Calculated properties

Calculations on gaseous HfPhCl3 (name: trichloro(phenyl)hafnium) with binary-encounter-Bethe (BEB) theory on Hartree-Fock orbitals with an ωB97M-V threshold (remark: not checked against measurements; Hartree-Fock's electronic state may differ from DFT's) yield a total electron-impact ionization cross section at 10 eV of 0.196 Å², a total electron-impact ionization cross section at 12 eV of 0.907 Å², a total electron-impact ionization cross section at 15 eV of 3.18 Å², a total electron-impact ionization cross section at 20 eV of 8.85 Å², a total electron-impact ionization cross section at 30 eV of 16.7 Å² and a total electron-impact ionization cross section at 50 eV of 23.1 Å². Calculations on the gas-phase bond fission of RuH₄ yielding RuH₃ + H with PBE0-D3(BJ)//ωB97X-D3(BJ) (remark: not checked against measurements) yield a bond dissociation energy at 0 K of 2.78 eV. With rev-vdW-DF2//r²SCAN+rVV10, we obtain for hexafluoroacetylacetone (enol) adsorbed on chlorinated monoclinic HfO2(-111), with 2.3 terminal Cl and 6.9 bridging Cl per nm² (coverage 0.76 per nm², intact) (remark: not checked against measurements) an adsorption energy (negative if bound) of -0.47 eV. With RPBE ΔSCF on r²SCAN+rVV10 geometries, we obtain for a C atom (bonded to 2 H, N and C) of gaseous ethylamine (EtNH2) (isolated molecule) a core-level C 1s binding energy (from the vacuum level, calibrated to one measured line) of 291.46 eV and a core-level C 1s binding-energy shift (relative to C bonded to 4 H in gaseous CH4) of 0.62 eV. Calculations on an H on metal at an O vacancy holding one H (charge -1; with two electrons trapped on metals) in amorphous In-Ga-Zn-O (In:Ga:Zn = 2:3:1) with LAK on r²SCAN geometries (remark: such values missed their lab check, which had only other elements; a learned potential made the glass; most sites may ionize in a larger cell; some sites include a lasting rearrangement of the glass; most sites are probably less stable than at charge +1) yield a size of the quadrupole coupling C_Q of ²H (mean over 6 sites) of 0.091 MHz, a size of the quadrupole coupling C_Q of ²H (lowest of 6 sites) of 0.072 MHz, a size of the quadrupole coupling C_Q of ²H (highest of 6 sites) of 0.114 MHz and a scatter (1σ) of the size of the quadrupole coupling C_Q of ²H (over 6 sites) of 0.015 MHz. With r²SCAN ΔSCF, we obtain for an In atom (neighbours O at 2.12, 2.16, 2.16 and 2.22 Å; H at 1.79 Å; nearest metal In at 3.23 Å; 1.79 Å from the defect) at an O vacancy holding one H (charge -1; as H on metal; the missing O was bonded to 2 In, 1 Ga and 1 Zn; nearest metals Ga at 2.1 Å, In at 2.1 Å, Zn at 2.4 Å, In at 2.5 Å and In at 3.6 Å) in amorphous In-Ga-Zn-O (In:Ga:Zn = 3:2:1) (remark: not checked against measurements; a learned potential made the glass; metals trap two of the electrons, and in HSE06 such forms are almost never as stable as charge +1; includes a lasting rearrangement of the glass; without the cell's charged background, about 0.2 eV higher per unit of positive charge) a core-level In 3d binding-energy shift (relative to its element's mean in the defect-free film) of -0.24 eV. Calculations on monoclinic molybdenum dioxide (space group No. 14) with RPBE//rev-vdW-DF2 (remark: not checked against measurements) yield a harmonic enthalpy of formation at 298 K (from solid Mo and O2 gas at 1 bar) of -1.717 eV/atom. With ωB97M-V//ωB97X-D3(BJ), we obtain for the gas-phase dissociation ZrPhCl3⁺ → ZrPhCl2⁺ (rearranged) + Cl (remark: not checked against measurements) a dissociation energy at 0 K of 2.85 eV. With LC-ωPBE-D3(BJ)/SMD//B3LYP-D4 with no outer waters, we obtain for the aqueous conversion of [In(C2F3O2)(H2O)5]²⁺ (octahedral, singlet, ligand bound by 1 carboxyl O) to [In(C2F3O2)(H2O)6]²⁺ (pentagonal bipyramidal, singlet, ligand bound by 1 carboxyl O) (balanced by liquid water; ligand, in any protonation state: trifluoroacetate) (remark: not checked against measurements) a standard Gibbs energy change at 25 °C of 25.1 kJ/mol. With rev-vdW-DF2//r²SCAN+rVV10, we obtain for the reaction Cu* + Hhfac(g) + PMe3(g) → Cu(hfac)(PMe3)(g) + 0.5 H2(g) at the added Cu atom (originally bonded to 3 Cu) on Cu(111) with an adatom (1.37 nm² cell) (remark: not checked against measurements) an overall reaction energy per atom removed of -0.89 eV. With r²SCAN with semicore states, we obtain for a Ga atom (bonded to 4 O at 1.84 to 1.91 Å) in amorphous phase of InGaZnO₄ (270 K/ps quench) (defect-free, quenched sample 3) (remark: such values missed their lab check; a learned potential made the glass) a quadrupole coupling C_Q of ⁷¹Ga of 15.2 MHz. Calculations on Pt on Si's site in 4H-SiC (space group P63mc) (4H polytype, hexagonal (h) Si site, charge -1, 3 unpaired electrons, no free-carrier scattering, averaged over directions) with HSE06 (partly with r²SCAN force constants) + T-matrix and Boltzmann transport (remark: the same calculation in r2SCAN missed its lab check on dopants that give free carriers; the defect's scattering is probably a little low; leaves out scattering by the defect's spin or reorientation; rough, as it's largely extrapolated to long waves; from a small supercell, whose images affect the defect strongly) yield a lattice thermal conductivity at 300 K (1e21 defects/cm³) of 37.3 W/(m K). Calculations on bis(ethylbenzene)molybdenum adsorbed on a full inhibitor layer of acetic acid (bound by AcOH + NH2* → C2H3O2* + NH3; 4.3 per nm²), less one molecule per cell, on non-crystalline Si₃N₄ with 4.3 surface NH₂ and 4.3 surface NH per square nanometer (1.16 nm² cell) with transition-state theory on optB88-vdW//r²SCAN+rVV10 (remark: not checked against measurements; one patch of a glass that a learned potential made; the slab has a lower form; with estimated vibrations) yield a Arrhenius activation energy of molecular desorption (250 °C) of 1.22 eV, a log10 of the rate constant of molecular desorption in s⁻¹ (150 °C) of 3.9, a log10 of the rate constant of molecular desorption in s⁻¹ (250 °C) of 6.7 and a log10 of the rate constant of molecular desorption in s⁻¹ (350 °C) of 8.5. With B2GP-PLYP-D3(BJ)//ωB97X-D3(BJ), we obtain for the reaction BH₂(NH₂)(g) + e⁻ → BH₂⁺(g) + NH₂(g) + 2e⁻ (remark: not checked against measurements) a thermochemical threshold energy at 0 K of 14.17 eV. Calculations on single Ca atom on freestanding graphene with a H-terminated four-atom hole (one C and its three neighbours), one H on each of 6 rim atoms (where it lands, in a periodic sheet of 74 atoms) with r²SCAN+rVV10 yield a work function (on the atom's side) of 3.62 eV. With rev-vdW-DF2, we obtain for the reaction cyclo[CCH2CH2CH(O)CHCH2CH2CH]* → cyclo[CCH(O)CH2CH2CCHCH2CH2]* + H* on Ru(0001) (remark: not checked against measurements) a reaction energy (each species adsorbed separately) of -0.22 eV. With RPBE + transition-state theory with a kT/h prefactor, we obtain for trivalent Si center back-bonded to two Si atoms and one O atom near the Si(001)/HfO₂ interface (0.6 Å into the Si from interface 2, the lower (001) face of Si against HfO2, total charge 0, reaction: Si-H → H in one of that atom's back bonds) (remark: one path at one site in one model; the same calculation in HSE06 missed its lab check) a log10 of the zero-point-corrected forward rate per second (at 125 °C) of -10.1 and a log10 of the zero-point-corrected forward rate per second (at 400 °C) of -0.5. With CCSD(T) with measured sublimation enthalpies and rev-vdW-DF2's formation energy of the solid, we obtain for the reaction 3 AlH3(N(CH3)3)(g) + Ni(CO)4(g) → NiAl3(s) + 3 N(CH3)3(g) + 4 CO(g) + 9/2 H2(g) a reaction enthalpy at 298 K of 0.54 eV. Calculations on the reaction CH3CCHC(CH2)O* + O* → CH2CCHC(CH2)O* + OH* on Mo(110) with optB88-vdW//rev-vdW-DF2 (remark: the same calculation in rev-vdW-DF2 missed its lab check) yield an activation barrier from the separately adsorbed reactants of 1.56 eV. With scalar-relativistic r²SCAN, we obtain for an isolated neutral Ar–Bi atom pair (lowest electronic state found, the interaction energy over the bare nuclei's repulsion) (remark: not checked against measurements) a screening function (0.7 Å apart) of 0.0237, a screening function (0.8 Å apart) of 0.0167 and a screening function (0.9 Å apart) of 0.0121. With unimolecular rate theory on r²SCAN-D4//PBE0-D3(BJ), we obtain for gaseous Ir(Me-amd)(CO)2 (10 Pa in 100 Pa of N2, Me-amd: N,N'-dimethylacetamidinate) (remark: the same calculation in ωB97M-V missed its lab check on main-group rates) a log10 of an upper bound on the total one-step unimolecular decomposition rate in s⁻¹ (100 °C) of -24.2, a log10 of an upper bound on the total one-step unimolecular decomposition rate in s⁻¹ (200 °C) of -15.2, a log10 of an upper bound on the total one-step unimolecular decomposition rate in s⁻¹ (300 °C) of -9.4, a log10 of an upper bound on the total one-step unimolecular decomposition rate in s⁻¹ (400 °C) of -5.3 and a temperature at which an upper bound on the total one-step unimolecular decomposition rate reaches 0.01 s⁻¹ of 510 °C. Calculations on the gas-phase reaction Al(iPr-amd)I2 → Al(CH3)I2 + CH3CH(CH3)NCNCH(CH3)CH3 (iPr-amd: N,N'-diisopropylacetamidinate) with rev-vdW-DF2//PBE0-D3(BJ) (remark: not checked against measurements) yield a reaction enthalpy at 298 K of 261.2 kJ/mol. Calculations on gaseous InH2(OH2) (name: aquadihydridoindium) with ωB97M-V without VV10//ωB97X-D3(BJ) (remark: not checked against measurements) yield a mean static electronic polarizability of 8.85 Å³. Calculations on the gas-phase dissociative ionization e⁻ + InMe3(SMe2) → InMe3⁺ + Me2S + 2 e⁻ with r²SCAN-D4//ωB97X-D3(BJ) (remark: not checked against measurements) yield a thermochemical threshold energy at 0 K of 8.36 eV.